Task: estimate the r2SCAN result for oxygen vacancy near the a-Al2O3/a-SiO2 interface (z = 0.5 Å into amorphous Al2O3, with z = 0 at interface 2) (remark: one site in one model; a metastable level in HSE06; includes a wider rearrangement of the stack; the same calculation in HSE06 missed its lab check).
Answer: E(+1/0) − E_V, with E_V of amorphous Al2O3 2.12 eV